DFT results

According to PET-OMat-S (machine-learned potential), monoclinic Ir₃Ni₂ (space group C2/m) has a lowest ω_opt(Γ) (< 0 if imaginary) of 125.4 1/cm.
According to DFT (PBEsol), monoclinic LaAgSe₂ (space group P2/m) has an average volume per atom of 28 Å³ per atom.
According to DFT (PBEsol), monoclinic Au₂CaSiSe₂Te₂ (space group C2) has an average volume per atom of 26 Å³ per atom.
At the DFT (PBEsol) level, orthorhombic InGa₅NPBi₄ (space group Pmm2) (on the lattice of InGa5NPSb4) shows a density of states within about 0.4 eV of the Fermi energy of 0.127 states/eV per atom.